Task: estimate the r²SCAN+rVV10 result for BaSr2Al2P4 in C2/m.
Answer: average Ba Bader charge 1.34 e, average Sr Bader charge 1.45 e, average Al Bader charge 2.10 e and average P Bader charge -2.11 e